Simulation summary

Compound & Symmetry & Case & Theory & Remark & Result \\
\hline
cubic Nb & Im-3m, no. 229 & isolated [100] wire in vacuum, 1.52 nm in diameter,, 33 atoms per repeat & RPBE on rescaled r²SCAN geometries & this method missed its lab check on elements' work functions & WF 3.72 eV \\
an adlayer of (CH3)3CN on Mo(321) & - & 1.67 nm² cell & rev-vdW-DF2 & - & Φ at 0.6 adsorbates per nm² 4.17 eV; average net Bader charge on each adsorbate at 0.6 nm^-2 -0.93 e; Φ at 1.2 adsorbates per nm² 3.92 eV; average net Bader charge on each adsorbate at 1.2 nm^-2 -0.94 e; Φ at 1.8 adsorbates per nm² 3.72 eV; average net Bader charge on each adsorbate at 1.8 nm^-2 -0.95 e \\
CH3C adlayer on the Si/Ti-terminated C54-TiSi2(131) surface (a < b < c) & - & 1.11 nm² cell & rev-vdW-DF2 & a forced packing, past saturation & Φ at 10.9 adsorbates per nm² 3.56 eV; average net Bader charge on each adsorbate at 10.9 nm^-2 -1.63 e \\
initially clean TiN(100) after adsorption of 5.6 F atoms per nm² & - & 0.71 nm² cell & rev-vdW-DF2//r²SCAN+rVV10 & - & surface work function 5.94 eV; work-function difference, modified minus unmodified surface 2.75 eV \\
orthorhombic nickel silicide (NiSi) & Pnma, no. 62 & free-standing (001) slab, 3.06 nm thick,, 44 atomic layers, both faces Si-terminated and cut 0.59 Å above the next Ni layer & RPBE on rescaled r²SCAN geometries & this method missed its lab check on elements' work functions & WF 4.42 eV \\
an adlayer of CN on Si-terminated TiSi(210) (axes b < c < a) & - & 0.97 nm² cell & rev-vdW-DF2 & - & Φ at 1.0 adsorbates per nm² 4.75 eV; average net Bader charge on each adsorbate at 1.0 nm^-2 -1.59 e; Φ at 2.1 adsorbates per nm² 4.90 eV; average net Bader charge on each adsorbate at 2.1 nm^-2 -1.55 e; Φ at 3.1 adsorbates per nm² 5.34 eV; average net Bader charge on each adsorbate at 3.1 nm^-2 -1.29 e \\
atomic O adlayer on Cu(111) & - & 0.9 nm² cell & rev-vdW-DF2 & the surface itself rearranges & Φ at 5.5 adsorbates per nm² 6.20 eV; average net Bader charge on each adsorbate at 5.5 nm^-2 -0.93 e; Φ at 6.7 adsorbates per nm² 6.00 eV; average net Bader charge on each adsorbate at 6.7 nm^-2 -0.96 e \\
initially bare Ru(0001), after adsorbing 7.9 Cl per nm² & - & 0.76 nm² cell & r²SCAN+rVV10 & this method missed its lab check on level shifts & surface work function 5.48 eV; work-function difference, modified minus unmodified surface 0.40 eV \\